DFT results

Crystal; Space group; Theory; Result
TbAuSb₂; P4/nmm; r²SCAN, with independent particles; "193 nm k value of the film 2.13; index of refraction of the film at 193 nm 1.44; film thickness required to reach an optical density of 3 at 193 nm 51 nm"
BaGdPd₄Si₄; P4/mmm; r²SCAN, with independent particles; "193 nm k value of the film 1.69; index of refraction of the film at 193 nm 1.63; film thickness required to reach an optical density of 3 at 193 nm 64 nm"
La₂Cu₂MgO₆; I4/mmm; r²SCAN+U with the gap of HSE06, with independent particles; "193 nm k value of the film 0.33; index of refraction of the film at 193 nm 2.49"
CaGdHg2; Fm-3m; r²SCAN, with independent particles; "193 nm k value of the film 1.55; index of refraction of the film at 193 nm 0.96; film thickness required to reach an optical density of 3 at 193 nm 73 nm"